compound	symmetry	system	theory	remark	result
AlP	#216	in shear on (111) along [-1-12], other stresses relaxed	RPBE	the same calculation in r2SCAN missed its lab check; in r2SCAN an instability sets in before the peak	ideal shear strength (first maximum of the true stress) 13.1 GPa
4H-SiC	-	chlorine incorporated on the carbon sublattice complexed with scandium incorporated on the silicon sublattice, 4H polytype, charge 0, on the C site with 4 Si at 1.89 Å and the Si site with 4 C at 1.88 to 1.89 Å, atom: Sc with 4 C at 2.06 to 2.40 Å and 1 Cl at 2.47 Å, part of the defect	r²SCAN	-	net Bader charge on Sc in the ground state 1.67 e
cubic BN	-	boron-site vacancy complexed with a hydrogen interstitial, charge 0, spin 1, about C3v symmetry	r2SCAN on HSE06 geometries	-	total spin population on the B atoms -0.05 electrons; total spin population on the H atoms 0.03 electrons; total spin population on the N atoms 2.02 electrons
Al2O3 film on the Si(001) substrate	-	added P atom (bonded to 1 O at 1.65 Å and 2 Si at 2.30 to 2.31 Å; 0.5 Å into the Si from the interface) at a Si dangling bond (backed by two Si and one O) with P in place of the Si (charge 0; 0.5 Å into the Si from the interface) in a stack	PBEsol ΔSCF on HSE06 geometries	atoms' shifts narrowly missed their lab check; one small model of the interface	Si-VBM-referenced P 2p3/2 binding energy Eb with single-line calibration to experiment 129.91 eV
polar o-ZrO2 with 12.5% of the cations replaced by Ce	-	(001) film at 0% biaxial strain, one quasi-random Zr28Ce4O64 cell, uniform polarization reversal through the tetragonal structure	LDA	the same calculation in r2SCAN+rVV10 missed its lab check; real films switch at far lower fields	intrinsic coercive field from max. dE/dP along the path, forward switching 6.3 MV/cm; homogeneous-switching coercive field from the path's steepest slope, backward 5.6 MV/cm
reaction Ir(EtCp)(chd)* + O* → Ir(cyclo[CH2CHCHCHCHCH])(EtCp)* + OH* on Ir(100)	-	chd: 1,3-cyclohexadiene	r2SCAN+rVV10//rev-vdW-DF2	the same calculation in rev-vdW-DF2 missed its lab check; an adsorbed state has a lower form, perhaps behind a barrier; a lower path, on which other bonds change too, may exist	activation energy Ea (reference: reactants adsorbed separately) 1.32 eV
transition state for the gas-phase protolysis reaction Pt(CH3)2(CO)2 + HBr → Pt(CH3)Br(CO)2 + CH4	-	singlet path	ωB97X-D3(BJ)	-	breaking Pt–C bond length 2.24 angstrom; bond order (Mayer) of the Pt–C bond undergoing cleavage 0.56; breaking H–Br bond length 1.80 angstrom; bond order (Mayer) of the H–Br bond undergoing cleavage 0.49; r(Pt–Br) for the bond being formed 3.05 angstrom; MBO(Pt···Br) for the bond being formed 0.19
a-InGaZnO4 (6.9 OH/nm²)	-	band of the bend of CH bonded to two C and O (mixed with the umbrella of CH3 bonded to C; 2 modes per cell) at the reacting site before the step O-AlMe(OiPr)* + H2O → O-Al(OH)(OiPr)* + CH4 (earlier: AlMe2(OiPr) monomer binds at O-H and loses Me as CH4), 1.2 nm² cell	GGA-PBEsol	not checked against measurements; one small patch, and a learned potential made the glass	IR band intensity per simulation cell (electric field along the surface normal) 0.2 km/mol